DFT results

PtTa2S4Se2, Cl substituting for Se in a sheet, 1 in 10; DFT (r2SCAN); work function φ: 5.24 eV
beta-WP2(100) slab, 4.7 Å thick; GAM; work function φ: 4.50 eV
rhombohedral GaSb(10-11) slab (space group R-3m), 11.1 Å thick; hybrid DFT (HSE06); work function φ: 4.53 eV [measured: GaSb (cubic, F-43m): work function 4.76 eV (300 K)]
orthorhombic SrMgGe3(001) slab (space group Cmcm), 8.1 Å thick; DFT-PBEsol (remark: doubtful); work function φ: 3.92 eV
tetragonal SrPdCuAsSb(100) slab (space group P4/nmm), 4.5 Å thick; vdW-DF3-opt1; work function φ: 4.21 eV
Ni6In2C (space group Fm-3m), (111) surface, 13.0 Å film; hybrid DFT (HSE06); work function φ: 4.80 eV
LaPd2Sn2 (space group C2/m), (100) surface, 8.4 Å film; DFT (r2SCAN); work function φ: 4.11 eV
LaCoPdSb2 (space group P4/nmm), (110) surface, 6.8 Å film; hybrid DFT (HSE06); work function φ: 4.15 eV
tetragonal TaRuRhGa(100) slab (space group I-4m2), 10.3 Å thick; HISS; work function φ: 4.73 eV
tetragonal Ti3MoCu2(110) slab (space group P4/mmm), 4.4 Å thick; DFT (r2SCAN); work function φ: 4.37 eV
monoclinic Ru2GeSi(001) slab (space group P2_1), 9.5 Å thick; DFT-PBEsol; work function φ: 4.64 eV
Ge2Si3C5, substitutional lead on the silicon site (PbSi) (site 2 of 3) in a sheet, 1 out of 12; DFT (LDA) (remark: doubtful); work function φ: 4.73 eV
B19 WIr(110) slab, 10.5 Å thick; hybrid DFT (HSE06); work function φ: 4.55 eV
tetragonal Nb3MoRu2(110) slab (space group P4/mmm), 9.0 Å thick; rev-vdW-DF2; work function φ: 4.75 eV
ScZr4N4 (space group I4/m), (001) surface, 6.8 Å film; hybrid DFT (HSE06); work function φ: 2.30 eV
LaIr4Ge6, thin film exposing the (001) face, ≈9-Å-thick layer with the outermost Ge substituted by Si, indices in the ordered crystal's lattice basis; DFT (r2SCAN) (remark: doubtful); work function φ: 5.02 eV